DFT results

We ran ωB97X-D3(BJ) on gaseous IrCl3(NH2)⁺ (singlet, cation of: amidotrichloroiridium) and found that its minimum Ir–Cl distance between central atom and ligand is 2.154 Å, its longest centre–ligand distance r_max(Ir–Cl) is 2.212 Å, its internuclear separation R(Ir–N) is 1.798 Å, its smallest Cl–Ir–Cl bond angle is 97 °, its max. bond angle Cl-Ir-Cl is 123 ° and its smallest ∠(Cl–Ir–N) is 91 °.